Q: What does r²SCAN+rVV10 give for a gain peak (mostly the antisymmetric deformation of CH3 bonded to C) in the infrared difference spectrum (after less before, reacting groups only, field normal to the surface, 20 cm-1 line width) of the step O-H* + Si(nPr)(OMe)3 → O-Si(nPr)(OMe)2* + MeOH on amorphous SiO$_{2}$ surface with 4.1 OH groups per nm² (1.5 nm² surface cell) (remark: such values missed their lab check in r2SCAN+rVV10; one small patch, and a learned potential made the glass; the product may have lower forms)?
A: The wave number (harmonic) is 1489 cm-1.